Simulation summary

r2SCAN-D4/SMD//B3LYP-D4 with 12 explicit outer waters run on binding of C6H4O2²⁻ to [Y(C6H4O2)(H2O)6]⁺ in water to give [Y(C6H4O2)2(H2O)4]⁻ and 2 H2O, ligand, in any protonation state: catecholate (remark: the same calculation in ωB97M-V/SMD missed its lab check; the method's mean absolute error on like measurements is 2.9 log units) finished: base-10 logarithm of the binding constant K at 25 °C = 6.7